Calculated properties

At the r2SCAN+rVV10 level, Mg$_{2}$CdS$_{3}$ (Fdd2, orthorhombic) shows a magnetization M of 0.00 μB/atom.
According to r2SCAN+rVV10, Tl$_{2}$HgCl$_{8}$ (C2/m, monoclinic) has a magnetization M of 0.00 μB/atom.